{"formula": "AlN (wurtzite), Zn content 8.33% and Ti content 8.33% of cation sites", "case": "(0001) film, ε_xx = ε_yy = -1%, single SQS cell (Al₄₀Zn₄Ti₄N₄₈)", "xc": "PBEsol", "remark": "the same calculation in r2SCAN+rVV10 missed its lab check", "electromechanical coupling factor kt² [%]": 6.7}